{"compound": "CuPt-ordered Ga2PAs(11-20) surface", "space_group": "No. 160", "system": "7.8 Å thick film", "method": "PBEsol+D3(BJ)", "electron affinity [eV]": 4.01}